Computed values

1,5-cyclooctadiene (cod) adlayer on Ir(111), 1.03 nm² cell, cod: 1,5-cyclooctadiene | rev-vdW-DF2 (remark: not checked against measurements; at best metastable in rev-vdW-DF2; a forced packing, past saturation) | mean adsorption energy per adsorbate (negative if bound) (4.8 per nm²) 0.74 eV
3C-silicon carbide, Cu substitutional on C, 1E20 defects/cm3 of charge +3, Cu shifted off its lattice site (interstitial-like, adjacent vacancy), phonon scattering by carriers not included | HSE06 (partly with r2SCAN force constants) + T-matrix and Boltzmann transport (remark: the same calculation in r2SCAN missed its lab check on dopants that give free carriers; the defect's scattering is probably a little low; may not be converged in the phonon mesh; from a small supercell, whose images affect the defect strongly) | lattice thermal conductivity at 200 K 239 W/(m K) | lattice thermal conductivity at 400 K 145 W/(m K) | lattice thermal conductivity at 600 K 108 W/(m K)
gas-phase dissociation Al(C5Me5)Me2⁻ (rearranged) → Al(C5Me5)Me⁻ (rearranged) + CH3 | ωB97M-V//ωB97X-D3(BJ) (remark: not checked against measurements; the ion is at best metastable) | dissociation energy at 0 K 2.12 eV
reaction Ru(chd)* + O* → Ru(cyclo[CH2CHCHCHCHCH])* + OH* on Ru(0001), chd: 1,3-cyclohexadiene | harmonic transition-state theory on optB88-vdW//rev-vdW-DF2 (remark: the same calculation in rev-vdW-DF2 missed its lab check on barriers) | log10 of the forward rate constant in s⁻¹ (200 °C, per site at unit coverages) -0.2 | log10 of the forward rate constant in s⁻¹ (300 °C, per site at unit coverages) 2.2 | log10 of the forward rate constant in s⁻¹ (400 °C, per site at unit coverages) 3.8 | log10 of the backward rate constant in s⁻¹ (300 °C, per site at unit coverages) 5.4
beta-silicon nitride in P6$_3$/m, N monovacancy neighboring a B substitutional on Si, charge -1, spin 1/2, on the N site with 3 Si at a mean 1.73 Å, about Cs symmetry, nucleus: Si with 3 N at 1.81 to 1.83 Å, with the most spin, mean of 2 alike | r2SCAN on HSE06 geometries (remark: this charge is never the stable one; the isotropic part lacks core polarization) | isotropic ²⁹Si hyperfine coupling a -977 MHz | axial ²⁹Si hyperfine coupling b (A∥ = a + 2b) -29.3 MHz
HI adsorbed on Al/Sc-terminated Al3Sc(111) | rev-vdW-DF2 (remark: this method missed its lab check on binding energies) | harmonic free energy of adsorption at 10 Pa (200 °C) 0.51 eV | harmonic free energy of adsorption at 10 Pa (300 °C) 0.72 eV | harmonic free energy of adsorption at 10 Pa (400 °C) 0.93 eV
free film of body-centred tetragonal (P42/mnm) AlN, bare, from bulk and surface energies alone | one-shot HSE06 on r2SCAN+rVV10 orbitals and geometries (remark: the same calculation in r2SCAN+rVV10 missed its lab check) | thickness below which it is more stable than the wurtzite (P63mc) phase (at that phase's density) 2.7 nm
gaseous NbF2Cl2⁻, triplet, anion of: dichlorodifluoroniobium | ωB97X-D3(BJ) (remark: a ground state's spin is unsure) | Nb-F distance (center to ligand) 1.950 Å | Nb-Cl distance (center to ligand) 2.407 Å | Cl-Nb-Cl angle 102 degrees | Cl-Nb-F angle 111 degrees | F-Nb-F angle 110 degrees
sixfold-coordinated site on ScF$_3$(100), reaction ScCl* + F* + SiCl4(g) → ScCl2* + SiFCl3(g) at a top Sc atom (originally bonded to 6 F), in-plane supercell area: 1.62 nm2 | r2SCAN+rVV10 (remark: not checked against measurements) | reaction energy of the ligand's uptake -0.51 eV
eta2-CuAl in C2/m, structure optimized with r2SCAN, axes chosen so that a > c > b | HSE06 + Boltzmann transport with a constant mean free path (remark: the same calculation in r2SCAN missed its lab check) | ordinary weak-field Hall coefficient at 295 K (negative if electron-like) (averaged over directions) 1.46 ×10⁻¹⁰ m³/C
HNEtMe adsorbed on bare Cu(111), adsorbed as the whole molecule, 1.14 per square nanometre | r2SCAN+rVV10 | net Bader charge on the adsorbate 0.06 e | work function change on adsorption -1.24 eV
clean W(110) surface, reaction C7H5O* + H2O → benzaldehyde + OH* at a full inhibitor layer of benzaldehyde (bound by benzaldehyde → C7H5O* + ½ H2; 2.0 per nm²), 1.48 nm² slab cell, gas phase at 10 Pa | transition-state theory on r2SCAN+rVV10 (remark: this method missed its lab check on layers' densities and losses; includes a rearrangement of the surface; the loss may only thin the layer) | log10 of the net rate per site in s⁻¹, ignoring competing reactions (150 °C) -37.6 | log10 of the net rate per site in s⁻¹, ignoring competing reactions (250 °C) -26.4 | log10 of the net rate per site in s⁻¹, ignoring competing reactions (350 °C) -19.3 | log10 of the net rate per site in s⁻¹, ignoring competing reactions (450 °C) -15.3
Ti(CH3CH(CH2)CH3)CpCl2 adsorbed on Al-terminated γ-TiAl(110) | rev-vdW-DF2 | shortest bond from adsorbate Ti to surface Ti 2.68 Å | shortest bond from adsorbate Ti to surface Al 2.75 Å | shortest bond from adsorbate C to surface Al 2.18 Å | shortest bond from adsorbate Cl to surface Al 2.39 Å | longest Ti-C bond length within the adsorbate 2.65 Å | Ti-H bond length within the adsorbate 2.05 Å
rhombohedral LAO in R$\bar{3}$c, interstitial Cu (Cu$_{\mathrm{i}}$) diffusion, path: the lowest for long-range travel, charge +2 | DFT (r2SCAN) (remark: rough, as the host's stress is far from linear; the supercell may bias an open shell's anisotropy; depends on the cell's size; a doubtful electronic state; it may have changed its form; not checked against measurements) | migration barrier at +1% strain under uniaxial stress along [100] in the most favourable orientation 1.902 eV
Ni at a Si site of the [001] Σ5 (210) symmetric tilt grain boundary in C1 (CaF2-type) NiSi$_2$, substituting on the most compressed Si site, one antisite atom per 1.30 nm² | DFT (r2SCAN) (remark: not checked against measurements) | segregation energy from a substitutional site in bulk NiSi2 (negative if bound) 0.71 eV
Mg_4 on clean α-Al$_2$O$_3$(0001), lowest-energy structure found, unreacted with the surface | DFT (PBEsol) (remark: the same calculation in r2SCAN+rVV10 missed its lab check; the flat form isn't level) | binding energy per atom against isolated adatoms (positive if bound) 0.33 eV | energy to detach one atom as an isolated adatom 0.06 eV | energy per atom relative to the bulk metal 0.09 eV | binding energy per atom against free atoms (positive if bound) 1.62 eV | energy to split into adsorbed clusters of 2 and 2 atoms 1.45 eV
bare Au(111) surface, ordered monolayer of the phosphonic acid C8H19O3P (R-PO(OH)2 → RPO3* + H2, R = octyl), 3.92 molecules/nm², 2 per cell | rev-vdW-DF2 (remark: without the herringbone reconstruction) | number of gauche bonds in the tails 0 per cell | mean number of bonds to the surface 3 per molecule | mean bond length from the molecule's O to the surface's Au 2.14 Å
pristine Ge(001)(2×1), band of the symmetric Si-H stretch of SiH2 bonded to Ge and Si (one mode per cell) at the reacting site after the step Si2H6(g) → Si2H5* + H* (at neighbouring atoms of two dimers in one row (bare Ge and bare Ge)), slab model with a cell area of 2.6 nm² | rev-vdW-DF2 (remark: not checked against measurements; the product may have lower forms) | infrared intensity (per cell, field normal to the surface) 18 km/mol
layered hexagonal (held flat) AlN with B on 2.08% of the cation sites, stress-free, one quasi-random Al47BN48 cell | DFT (r2SCAN) (remark: not checked against measurements) | lattice constant a 3.272 Å | lattice constant c 4.170 Å
Hf in P63/mmc, interstitial Co | DFT (r2SCAN) | magnetic moment of Co 0.0 μB | relaxation volume 14.8 Å³ | shortest Co-Hf distance 2.36 Å
clean Pt(111) surface, reaction HfCpCl3 → C5H4Cl3Hf* + H* (by C-H scission; HfCpCl3 = trichloro(cyclopentadienyl)hafnium), 1.07 nm² slab cell, gas phase at 10 Pa | transition-state theory on optB88-vdW//r2SCAN+rVV10 (remark: r2SCAN+rVV10 missed its lab check on sticking probabilities; its electronic state is in doubt; with estimated vibrations) | log10 of the rate constant of the reaction from the adsorbed state in s⁻¹ (250 °C) 5.7
zinc–gallium neutral-atom pair in isolation, lowest of the calculated electronic states | scalar-relativistic r2SCAN | highest occupied orbital energy (1.2 Å apart) -5.37 eV | highest occupied orbital energy (1.3 Å apart) -5.14 eV | highest occupied orbital energy (1.4 Å apart) -4.95 eV | highest occupied orbital energy (1.5 Å apart) -4.73 eV | highest occupied orbital energy (1.6 Å apart) -4.56 eV | highest occupied orbital energy (1.8 Å apart) -4.26 eV
non-crystalline In–Ga–Zn oxide with [In]:[Ga]:[Zn] = 1:2:1, O atom (bonded to 1 In and 2 Ga at 1.89 to 2.10 Å), pristine structure from quench run 1 | HSE06 on r2SCAN geometries (remark: such values missed their lab check; a learned potential made the glass) | quadrupole coupling C_Q of ¹⁷O 5.06 MHz
amorphous Ga-Zn oxide (Ga:Zn = 1:5), O atom (bonded to 1 Ga and 3 Zn; 3.57 Å from the defect) at an O vacancy (charge 0; the missing O was bonded to 4 Zn; nearest metals Zn at 1.4 Å, Zn at 1.9 Å, Zn at 1.9 Å, Ga at 3.3 Å and Zn at 3.5 Å) | LAK on r2SCAN geometries (remark: such values missed their lab check; a learned potential made the glass) | quadrupole coupling C_Q of ¹⁷O -2.23 MHz